First-principles data

Within DFT-PBEsol, In6PNAs2Sb2 (Cm) (+1.2% [100]/[010] shear strain) is found to have an energy relative to the unstrained structure of 0.388 meV per atom and a shearing stress of 0.384 GPa.

Ti4AgCu3 (Amm2) ((001) in-plane biaxial strain of +2%) was studied in PET-MAD-S 1.6 (machine-learned potential), where its energy relative to the unstrained structure equals 5.677 meV per atom and its direction-averaged in-plane stress σip (positive for tension) equals 3.087 GPa.

Fe2O3 (R-3c) (-4.5% equibiaxial strain in (0001), other strain components zero) was studied in rigid-ion Morse (force field), where its energy relative to the unstrained structure equals 72.40 meV per atom and its direction-averaged in-plane stress σip (positive for tension) equals -29.81 GPa.

Within BLYP, ZrRuN2 (R-3m) (+2.4% [0001]/[1-100] shear strain) is found to have an energy relative to the unstrained structure of 3.372 meV per atom and a shearing stress of 3.981 GPa.

Cu2HgSiSe4 (I-4) ((001) in-plane biaxial strain of -1.6%) was studied in MACE-MPA-0+D3(BJ) (machine-learned potential), where its energy relative to the unstrained structure equals 1.875 meV per atom and its direction-averaged in-plane stress σip (positive for tension) equals -0.848 GPa.

Within BLYP, SrBi2O6 (P-31m) (+1.5% [0001] uniaxial strain) is found to have an energy relative to the unstrained structure of 0.627 meV per atom and an axial stress under uniaxial loading (tensile positive) of 0.797 GPa.

ε-FeSi ((111) in-plane biaxial strain of +1%) was studied in PET-MAD-S 1.6 (machine-learned potential), where its energy relative to the unstrained structure equals 3.109 meV per atom and its direction-averaged in-plane stress σip (positive for tension) equals 4.503 GPa.

Within DFT-PBEsol, ordered Cd0.25Zn0.75O (Pm) (+2% [010] uniaxial strain) is found to have an energy relative to the unstrained structure of 1.504 meV per atom and an axial stress under uniaxial loading (tensile positive) of 1.889 GPa.